Calculated properties

* calcium difluoride (space group Fm-3m), Pd-on-Ca substitution (Pd_Ca): DD-RSH-CAM (remark: this charge state isn't settled) dNN(Pd–F) at q = 0 1.94 Å, Pd dopant offset from the lattice site at q = 0 1.15 Å, dNN(Pd–F) at q = -1 2.33 Å, Pd dopant offset from the lattice site at q = -1 0.00 Å, dNN(Pd–F) at q = -2 2.65 Å, Pd dopant offset from the lattice site at q = -2 0.13 Å